Calculated properties

| formula | space group | functional | remark | effective mass of electrons [m0] |
|---|---|---|---|---|
| Co4P4SeS3 | R3 | HLE16 | doubtful | 3.10 |